Computed values

Calculations on trigonal ReSnS2Se2 (P-3m1, no. 164) with rev-vdW-DF2 yield a formation energy of -0.21 eV per atom. With PBEsol, we obtain for rhombohedral GaMnPdBa (R3m, no. 160) an elastic constant C12 of 45.41 GPa, an elastic constant C13 of 16.33 GPa, an elastic constant C33 of 73.99 GPa, an elastic constant C44 of 9.65 GPa, a largest spin moment on one atom of 3.488 μB and a Poisson's ratio (Hill average) of 0.303. Calculations on orthorhombic Pt8La2P (Amm2, no. 38) with TPSS (remark: doubtful: it includes the strain energy of another functional's geometry) yield a formation energy of -0.88 eV per atom. With r2SCAN+rVV10, we obtain for tetragonal Bi3AgNi4Ca2 (P-4m2, no. 115) a formation energy of -0.22 eV per atom.